{"formula": "B3 BeS", "case": "+2.4% uniaxial strain along [111]", "xc": "HSE06 hybrid DFT", "computed band-gap energy [eV]": 4.08, "expt.": "unstrained BeS (F-43m): band gap 5.5 eV"}